Simulation summary

Q: What does PBEsol+D3(BJ) give for beta-tin(IV) nitride?
A: The calculated bandgap energy is 0.0 eV.
Experimentally, Sn3N4 (γ, spinel, Fd-3m) has a band gap of 1.6 eV (direct, approximate).